DFT results

D022 TaNi3 (I4/mmm), -2.4% biaxial strain in the (001) plane
functional: EAM (force field)
remark: without LO-TO splitting
highest zone-center phonon: 296 cm⁻¹

W2PtAg (Amm2)
functional: DFT (r2SCAN)
lattice constant a: 4.556 Å
lattice constant b: 5.682 Å
lattice constant c: 9.759 Å
density: 17.63 g/cm³
mean distance to the nearest neighbour: 2.752 Å

NiGaSn (F-43m)
functional: SCAN
remark: doubtful: it includes the strain energy of another functional's geometry
formation energy: -0.3 eV per atom

Ti3TaGe2 (P-3m1)
functional: PBEsol+SOC
density of states within about 0.2 eV of the Fermi level: 0.641 states/eV per atom

GaBr2 (C2/m)
functional: r2SCAN+D3(BJ)
remark: without LO-TO splitting
highest zone-center phonon: 319 cm⁻¹

CdMg3ZnS2Te3 (Cm)
functional: DFT (PBEsol)
volume: 28 Å³ per atom

CrPt5 (P-62m)
functional: DFT (r2SCAN)
remark: not the ground state; without LO-TO splitting
highest zone-center phonon: 193 cm⁻¹

Be5STe4 (R3m), -1% biaxial strain in the (10-10) plane
functional: DFT (PBEsol)
energy relative to the unstrained cell: 1.836 meV/atom
mean in-plane stress, positive in tension: -1.460 GPa

Fe3PdO (Pm-3m), keeping the Fe3PdN lattice
functional: DFT (PBEsol)
remark: without LO-TO splitting
highest zone-center phonon: 611 cm⁻¹

zinc-blende boron arsenide, (110) plane strained biaxially by +2%
functional: DFT (PBEsol)
lowest optical phonon at the zone centre (negative if imaginary): 655.6 cm⁻¹
mean lattice thermal conductivity at 300 K: 1112 W/(m K)
mean lattice thermal conductivity at 300 K with a single isotope of each element: 1277 W/(m K)
lab value: unstrained BAs (cubic, F-43m): thermal conductivity = 1300 W/(m K)

NbCoGe (P4/nmm)
functional: DFT (PBEsol)
formation energy: -0.5 eV per atom

SnPb2CGe2 (I-4m2), +3.6% shear strain between [001] and [110]
functional: hybrid DFT (HSE06)
lowest optical phonon at the zone centre (negative if imaginary): 40.67 cm⁻¹